Calculated properties

Calculations on a strontium substitutional on potassium (Sr_K) in tetragonal KRbCl2 (P4/mmm, #123) (1 in 8) with LDA yield a lattice constant a of 4.452 angstrom, a lattice parameter c of 6.305 angstrom, a mean dopant-site bond length (CN = 6) of 2.894 angstrom and an atomic volume change ΔΩ/Ω0 of 2.366 %. With PBE, we obtain for a boron substitutional on carbon (B_C) in hexagonal TiC (titanium carbide) (P63/mmc, #194) (1 in 16) a lattice constant a of 3.628 angstrom, a lattice parameter c of 4.294 angstrom, a mean dopant-site bond length (CN = 5) of 2.164 angstrom and an atomic volume change ΔΩ/Ω0 of 0.941 %. Calculations on a lead substitutional on indium (Pb_In) (site 3 of 3) in trigonal GaIn3S4 (P3m1, #156) (1 in 12) with PBE+D3(BJ) yield a lattice constant a of 3.820 angstrom, a lattice parameter c of 16.09 angstrom, a mean dopant-site bond length (CN = 4) of 2.762 angstrom and an atomic volume change ΔΩ/Ω0 of 1.410 %. Calculations on 3C-SiC (F-43m) with PBEsol yield a lattice constant a of 13.07 angstrom. Experimentally, it has a = 4.36 Å (3C, 298 K).